- Ti2NbSb, (110) film, about 10 Å thick (on the ordered crystal's own axes), with P for the outermost Sb: DFT-HSE06 theoretical energy band gap 0.0 eV
- RbTmO₂ [R3̄m]: OFR2 DOS within ~0.2 eV of EF 1.691 states/eV per atom, avg. Fermi velocity vF 0.331 10⁵ m/s, spin polarisation near the Fermi level -100 %, largest single-site spin moment (m_max) 1.802 μB
- TaAsTe(001) slab [Immm], 12.9 Å thin film: DFT-HSE06 (remark: doubtful: it includes the strain energy of another functional's geometry) surface energy 1.3 J m-2
- Fe₂Ir(110) slab [C2/m], 7.9 Å thin film: DFT-r2SCAN surface energy 2.8 J m-2
- Fe6Co3Pt4Ni3 [Cmmm], Ag substituting for Co (next to 8 Fe and 4 Pt), 1 in 6: r2SCAN+rVV10 DOS within ~0.4 eV of EF 0.559 states/eV per atom, spin polarisation near the Fermi level -56.89 %, total spin magnetic moment of the cell 54.02 μB, largest single-site spin moment (m_max) 3.251 μB
- Sr₃CoZnO₆ [R3̄c], Ga-for-Zn substitution (Ga_{Zn}), on 1 of 4 sublattice sites: DFT-PBEsol DOS within ~0.4 eV of EF 0.350 states/eV per atom, spin polarisation near the Fermi level -70.12 %, total spin magnetic moment of the cell 3 μB, largest single-site spin moment (m_max) 0.626 μB
- CrCo₃(100) slab [I4/mmm], 3.5 Å thin film: DFT-r2SCAN DOS within ~0.2 eV of EF 0.842 states/eV per atom, spin polarisation near the Fermi level -45.89 %, largest single-site spin moment (m_max) 3.835 μB
- Ti₄CoIr₃Ge₄ [Pm]: PET-OMat-S (machine-learned potential) mean atomic volume 15 Å^3/atom